First-principles data

Within r2SCAN meta-GGA, La3Pt4Si2 (C2/m) is found to have an electrons per atom (filled shells, Si 3p) of 2.9 and a band centre from the Fermi level (filled shells, Si 3p) of -3.07 eV.
Within HSE06 hybrid DFT, Cs2CdCl3F (Immm) is found to have a theoretical least direct gap of 5.36 eV and a theoretical band gap with spin-orbit coupling of 4.93 eV.
Within r2SCAN meta-GGA, Ti2Ni2In (P4/mbm) is found to have a colour CIELAB (L*) of 80, a colour CIELAB (a*) of 1, a colour CIELAB (b*) of 1 and a colour CIELAB (C*) of 1.
V12CuGa3 (Pmmm) was studied in r2SCAN meta-GGA, where its states at the Fermi level equals 0.98 per eV per atom.
Ba3SeS2 (P-3m1) was studied in r2SCAN+rVV10, where its hole mass (in the ab plane) equals 1.1 m_e and its hole mass (along c) equals 1.2 m_e.
Within r2SCAN meta-GGA, RaGa2GeS6 (P1) is found to have a hole mass (at 22° from [111]) of 0.91 m_e, a hole mass (at 23° from [1−11]) of 2.8 m_e and a hole mass (at 20° from [10−1]) of 4.5 m_e.
RbTcHCl6 (P1) was studied in r2SCAN+rVV10, where its electron effective mass equals 17.00 electron masses.
Within r2SCAN meta-GGA, Sc4Co2Au (R-3m) is found to have a log moment slope with log volume of 3.38 and a hydrostatic bulk modulus of 82.6 GPa.